First-principles data

tetragonal RuPb2 (I4/mcm, no. 140), external pressure of 6 GPa
functional: r²SCAN+SOC
cell volume per atom: 21 Å³/atom

Mg2SiTe2Se2 (Fmm2)
functional: r²SCAN+D4
cell volume per atom: 30 Å³/atom